With RPBE, we obtain for rutile SnO2 a hole mass (harmonic mean over directions) of 1.511 m_e.

Calculations on rocksalt RbH in Fm-3m (-3% biaxial strain in the (001) plane) with DFT-LDA yield a hole mass (harmonic mean over directions) of 0.711 m_e, an energy relative to the unstrained cell of 6.082 meV/atom and a mean in-plane stress, positive in tension of -1.388 GPa.